{"compound": "rhombohedral Co₃PtRh(112̄0) surface", "space_group": "R3m", "system": "slab thickness = 6.5 Å", "method": "r2SCAN meta-GGA", "net spin moment [μB/atom]": 1.5}
{"compound": "orthorhombic cesium tin fluoride", "space_group": "Pnma", "system": "neutral fluorine-site vacancy (V_F) (site 2 of 3), 40-atom supercell, referenced to the pure elements", "method": "AM05", "remark": "doubtful: it includes the strain energy of another functional's geometry", "ΔE_f [eV]": 5.1}
{"compound": "cubic Cs₂I₆Nb", "space_group": "Fm3̄m", "method": "r2SCAN meta-GGA", "V/N [Å³ per atom]": 44}
{"compound": "WFeIr2", "space_group": "I4/mmm", "method": "mBEEF", "remark": "doubtful: it includes the strain energy of another functional's geometry", "formation energy per atom [eV per atom]": -0.3}
{"compound": "monoclinic HgMgTe₅Zn₃", "space_group": "Cm", "system": "neutral magnesium on the zinc site (Mg_Zn) (site 3 of 3), cell size N_atoms = 30", "method": "r2SCAN+D4", "calculated widest DOS gap near the Fermi level E_F [eV]": 1.055, "calculated gap between the highest occupied and lowest unoccupied levels [eV]": 1.055}
{"compound": "orthorhombic strontium peroxide", "space_group": "Cmcm", "system": "magnesium incorporated on the strontium sublattice (Mg_Sr), 25% Mg doping", "method": "HSE06 hybrid DFT", "calculated widest DOS gap near the Fermi level E_F [eV]": 4.970, "calculated gap between the highest occupied and lowest unoccupied levels [eV]": 4.970}
{"compound": "orthorhombic Ni₂P₃V", "space_group": "Pmc2₁", "method": "r2SCAN meta-GGA", "a-axis lattice constant [Å]": 3.224, "unit-cell parameter b [Å]": 8.721, "cell parameter along the c axis [Å]": 5.198, "ρ_calc [g cm⁻³]": 5.937, "mean distance to the closest neighbouring atom [Å]": 2.266, "minimum distance between any two atoms [Å]": 2.200}
{"compound": "hexagonal Ru₅W", "space_group": "P6̄2m", "method": "MACE-MPA-0 (machine-learned potential)", "elastic constant C44 [GPa]": 150.1, "ν_H": 0.294, "polycrystalline P-wave velocity [km s⁻¹]": 6.716, "polycrystalline transverse sound velocity [km s⁻¹]": 3.627, "Θ_D (elastic) [K]": 495.8}
{"compound": "orthorhombic Fr₂PtTe₂", "space_group": "Immm", "method": "HSE06 hybrid DFT", "calculated widest DOS gap near the Fermi level E_F [eV]": 1.683, "calculated gap between the highest occupied and lowest unoccupied levels [eV]": 1.683}
{"compound": "trigonal C₃GeS₃Si₂Zn₃", "space_group": "P31m", "method": "PET-OMat-S (machine-learned potential)", "formation energy per atom [eV per atom]": -0.1}
{"compound": "monoclinic Ga₅Rh₂(001) surface", "space_group": "C2/c", "system": "slab thickness = 10.7 Å", "method": "r2SCAN meta-GGA", "remark": "doubtful: it includes the strain energy of another functional's geometry", "γ_surf [J/m2]": 1.3}
{"compound": "monoclinic CrISe", "space_group": "P2₁/m", "method": "rVV10", "remark": "doubtful", "average electron effective mass [m₀]": 0.51}
{"compound": "Ba2Cu4SnSb3", "space_group": "P-4m2", "system": "neutral Cu vacancy (site 1 of 3), 30-atom cell, from the pure elements", "method": "r2SCAN meta-GGA", "ΔE_f [eV]": 0.2}
{"compound": "NbW2Mo4", "space_group": "I4mm", "system": "(110) surface, 11.1 Å film", "method": "N12", "remark": "doubtful: it includes the strain energy of another functional's geometry", "γ_surf [J/m2]": 3.2}
{"compound": "TiWPt2Si4", "space_group": "P4/mmm", "system": "V substituting for Ti, 1 in 4", "method": "r2SCAN+D3(BJ)", "substitution energy E_sub [eV]": 0.8}
{"compound": "MoReS2Te2", "space_group": "Cm", "method": "r2SCAN+SOC", "N(E) within ~0.4 eV of E_F [states/eV per atom]": 0.242}
{"compound": "Y8FeGa2", "space_group": "C2/m", "system": "(110) surface, 4.8 Å film", "method": "r2SCAN meta-GGA", "E_vac − E_F [eV]": 2.9}
{"compound": "trigonal AgAuIn", "space_group": "P3m1", "system": "neutral gold-site vacancy (V_Au) (site 4 of 4), cell size N_atoms = 48", "method": "r2SCAN meta-GGA", "remark": "doubtful", "N(E) within ~0.4 eV of E_F [states/eV per atom]": 0.278}
{"compound": "monoclinic AlGa₃InSb₅", "space_group": "Cm", "method": "HSE06 hybrid DFT", "energy at which optical absorption first reaches 10 per micrometre [eV]": 1.921, "reflectance R at λ = 589 nm [%]": 43.15, "refractive index n (λ = 589 nm)": 4.638, "refractive index n (λ = 193 nm)": 0.931, "optical constant k at λ = 193 nm": 2.462}
{"compound": "HfPd4Zn5", "space_group": "P4/mmm", "method": "DFT (PBEsol)", "V/N [Å³ per atom]": 14}
{"compound": "MgCd2Se3", "space_group": "P-3m1", "system": "(10-10) surface, 10.3 Å film", "method": "HSE06 hybrid DFT", "γ_surf [J/m2]": 0.7}
{"compound": "cubic MoNi₅", "space_group": "F4̄3m", "system": "vanadium incorporated on the molybdenum sublattice, 12.5% V doping", "method": "r2SCAN meta-GGA", "a-axis lattice constant [Å]": 6.464, "mean distance between the dopant and its 16 nearest neighbours [Å]": 2.704, "change in cell volume per atom [%]": -0.261}
{"compound": "trigonal Au₁₁Co₆CuIn₁₂", "space_group": "P31m", "method": "DFT (PBEsol)", "N(E) within ~0.4 eV of E_F [states/eV per atom]": 0.772, "spin polarisation in the vicinity of the Fermi level [%]": -42.04, "maximum local spin moment [Bohr magnetons]": 1.047}
{"compound": "B20 nickel monosilicide", "system": "tin incorporated on the nickel sublattice (Sn_Ni), 1 of 16 replaced", "method": "rVV10", "N(E) within ~0.4 eV of E_F [states/eV per atom]": 0.367}